optB88-vdW predicts that barium vanadium sulfide in P63/mmc, no. 194 (+4.5% shear, axes [0001] and [1-100]) has a density of states within about 0.2 eV of the Fermi level of 0.706 states/eV per atom, a spin polarisation near the Fermi level of 81.44 % and a largest spin moment on one atom of 0.757 μB.
r²SCAN gives TaNbVC2 in R3m, no. 160 (uniaxial [0001] strain of +2.25%) a density of states within about 0.2 eV of the Fermi level of 0.395 states/eV per atom, an energy relative to the unstrained cell of 7.121 meV/atom and a uniaxial stress, positive in tension of 8.368 GPa.
revPBE gives PdPtTe2 in P-3m1, no. 164 a density of states within about 0.2 eV of the Fermi level of 0.546 states/eV per atom.
GGA-PBEsol predicts that InB2As3 in P3m1 has a density of states within about 0.2 eV of the Fermi level of 0.312 states/eV per atom, an elastic constant C11 of 152.4 GPa, an elastic constant C12 of 39.05 GPa, an elastic constant C13 of 40.93 GPa, an elastic constant C33 of 7.91 GPa and an elastic constant C44 of -8.78 GPa.
r²SCAN predicts that Zr2NTe in Pmm2, no. 25 (+3% equibiaxial strain in (100)) has a density of states within about 0.2 eV of the Fermi level of 0.693 states/eV per atom.
GGA-PBEsol gives Ni3Ag3Sn2 in Pm, no. 6 a density of states within about 0.2 eV of the Fermi level of 0.480 states/eV per atom.
GGA-PBE gives Sn2Si in Imma, no. 74 (+1% strain along [010], no Poisson relaxation) a density of states within about 0.2 eV of the Fermi level of 0.111 states/eV per atom, an energy relative to the unstrained cell of 0.708 meV/atom and a uniaxial stress, positive in tension of 0.797 GPa.
revPBE+D3(BJ)+SOC gives Si2CGe in Pmn21, no. 31 (+1.5% (001) biaxial strain, out-of-plane dimension fixed) a density of states within about 0.2 eV of the Fermi level of 0.121 states/eV per atom.